First-principles data

r2SCAN+rVV10//rev-vdW-DF2 predicts that cleavage of hydrogen from surface-bound CH2NCH2, with CH2NCH and H both staying adsorbed, on Ni2Al3(10-11) terminated by aluminum (remark: not checked against measurements) has a reaction energy (each species adsorbed separately) of 0.07 eV. r2SCAN meta-GGA predicts that an O atom (bonded to 3 In and 1 Ga; 2.79 Å from the defect) at interstitial H (charge -1; as a hydroxyl; nearest metals Ga at 2.4 Å, In at 2.5 Å, In at 2.6 Å, Ga at 3.1 Å and In at 3.2 Å) in amorphous In-Ga mixed oxide with a molar In-to-Ga ratio of 1:1 (remark: not checked against measurements; a learned potential made the glass; metals trap two of the electrons, and in HSE06 such forms are almost never as stable as charge +1; includes a lasting rearrangement of the glass; without the cell's charged background, about 0.2 eV higher per unit of positive charge; with the core hole its sign may differ) has an initial-state O 1s binding-energy shift (relative to its element's mean in the defect-free film) of 0.38 eV and an initial-state O 1s binding-energy shift (relative to the same atom without the defect) of -0.25 eV.